r2SCAN run on rhombohedral AlAs4In4Sb in R3m finished: volumetric mass density = 5.261 g/cm³, average nearest-neighbor distance ⟨d_NN⟩ = 2.608 angstrom, cell length a = 4.331 angstrom, unit-cell parameter c = 52.92 angstrom, ⟨d_NN⟩ (Al site, 4-fold coordination) = 2.607 angstrom